DFT results

Within HSE06+D3(BJ), ordered Hf0.75Ti0.25SSe [No. 164] is found to have a theoretical band-gap energy of 0.50 eV.
Ti3Te [No. 223] was studied in HSE06, where its theoretical band-gap energy equals 0.00 eV.
ordered Hf0.5Ti0.5ZrPtSi3 [No. 8] was studied in GGA-PBEsol, where its theoretical band-gap energy equals 0.00 eV.
CeIrAl4Ga2 [No. 123] (+6.75% [110]/[001] shear strain) was studied in HSE06, where its theoretical band-gap energy equals 0.00 eV.
Within HSE06, PuB12 [Fm-3m] (+3% uniaxial strain along [001]) is found to have a theoretical band-gap energy of 0.00 eV.
C6H8N2O2 [P21/c] (-1.2% biaxial strain in the (001) plane) was studied in RS-DDH, where its theoretical band-gap energy equals 4.43 eV.
Within HSE06, Pt6Cu8SnPb [No. 2] (-1% isotropic strain within the (001) plane) is found to have a theoretical band-gap energy of 0.00 eV.
Within HSE06, RuIrCo4 [No. 12] is found to have a theoretical band-gap energy of 0.00 eV.
Within LDA, Cd4MnPd5 [No. 123] (spin-restricted) is found to have a theoretical band-gap energy of 0.00 eV.
Within HSE06, stannite-type Cu2HgGeS4 (-2% isotropic strain within the (100) plane) is found to have a theoretical band-gap energy of 1.13 eV. Experiment gives unstrained Cu2HgGeS4 (high-temperature orthorhombic, Pmn21) a band gap of 1.6 eV.
Within HSE12, ordered AuAl0.25Ga0.75O2 [No. 1] is found to have a theoretical band-gap energy of 1.37 eV.
Within HSE06+D3(BJ), ZnBrI [No. 186] (at a pressure of 4 GPa) is found to have a theoretical band-gap energy of 2.68 eV.
V10Os [No. 12] was studied in HSE06, where its theoretical band-gap energy equals 0.00 eV.
KScIn2Br6 [No. 146] was studied in evGW@r2SCAN, where its theoretical band-gap energy equals 5.65 eV.
ordered Rb0.5Na2.5As [No. 71] (-0.5% isotropic strain within the (010) plane) was studied in PBEsol+D3(BJ), where its theoretical band-gap energy equals 0.00 eV.
SrMoO3 [Imma] was studied in HSE12+SOC, where its theoretical band-gap energy equals 0.00 eV.
Within r2SCAN+D3(BJ), C16H8N2 [No. 2] (at a pressure of 2 GPa) is found to have a theoretical band-gap energy of 1.32 eV.
BeCdSeTe [No. 156] was studied in PBE0, where its theoretical band-gap energy equals 2.90 eV.
Within HSE06, Nb3Ir3Ge2Si [No. 189] is found to have a theoretical band-gap energy of 0.00 eV.
ordered Hf0.5Zr0.5TiCN [No. 12] was studied in rev-vdW-DF2, where its theoretical band-gap energy equals 0.00 eV.
ordered Mg0.6Zn0.4S0.4Te0.6 [No. 44] was studied in HSE06, where its theoretical band-gap energy equals 2.43 eV.
Within HSE06+D3, MnO3Cl [Cmc21] (at 4 GPa) is found to have a theoretical band-gap energy of 2.90 eV.
Within r²SCAN, Cs2GeCl3Br [No. 107] is found to have a theoretical band-gap energy of 1.81 eV.
Within HSE06, ScZrTaO6 [No. 102] (+0.75% [001]/[110] shear strain) is found to have a theoretical band-gap energy of 4.89 eV.